First-principles data

monoclinic zirconium dioxide, substitutional Nb impurity at the Zr site, charge 0, spin 1/2, about C1 symmetry, nucleus: Nb with 7 O at 2.00 to 2.27 Å, part of the defect and with the most spin | DD-PBE0 on HSE06 geometries (remark: not checked against measurements) | ⁹³Nb quadrupole coupling constant e²Qq/h: 125 MHz